Simulation summary

crystal	symmetry	method	m$_h$* (harmonic average over directions) [m_0]
Al$_2$STe$_2$	Imm2	DFT (LDA)	0.579